Simulation summary

Task: estimate the r²SCAN with spin-orbit coupling result for Cs3LiPb4 in R3m.
Answer: valley splitting of the valence edge in r2SCAN 246 meV

Task: estimate the r²SCAN with spin-orbit coupling result for CsLu5Se8 in #71.
Answer: valley splitting of the valence edge in r2SCAN 0.000 meV

Task: estimate the r²SCAN with spin-orbit coupling result for stannite-type CuZn2InSe4.
Answer: valley splitting of the valence edge in r2SCAN 0.000 meV